DFT results

## MnZnF$_{4}$ (Pnc2, #30)
r2SCAN results
remark: not the ground state
formation energy: -2.7 eV/atom